Simulation summary

Calculations on ReSTe [R3m] with DFT (PBEsol) (remark: doubtful: it includes the strain energy of another functional's geometry) yield a ΔEf of -0.07 eV per atom.
With DFT-LDA, we obtain for ordered GaSe₀.₂₅S₀.₇₅ [P3m1] (uniaxially strained by +2.4% along [11̄00], zero transverse strain) a calculated band-gap energy of 0.92 eV.
Calculations on Ga7AlN8 [Cm] (-1.5% uniaxial strain along [010], other dimensions held) with DFT (PBE) yield a me* of 0.19 m_e.
With DFT (PBEsol), we obtain for gadolinium cobalt boride (GdCo₃B₂) [P6/mmm] (uniaxially strained by -1.5% along [0001]) an a of 4.997 Å, a c of 2.921 Å, a mass density of 9.349 g cm⁻³, an average nearest-neighbor distance of 2.192 Å, a shortest B nearest-neighbour distance of 2.053 Å and a longest B bond length in the first coordination shell of 2.053 Å. As measured, unstrained GdCo3B2 (P6/mmm) has a = 5.056 Å (298 K).